Calculated properties

Rb2RuBr4F2 (space group C2/m) was studied in r2SCAN+rVV10, where its V/N equals 27.7 Å³ per atom.
Within r²SCAN, Mg2RuGe2 (space group C2/m) is found to have a V/N of 17.9 Å³ per atom.
the potassium lead indium chloride KPbInCl4 (space group I4mm, No. 107) was studied in r2SCAN+rVV10, where its V/N equals 34.6 Å³ per atom.
Within r²SCAN, ScTiNi4Al2 (space group P4/mmm) is found to have a V/N of 13.0 Å³ per atom.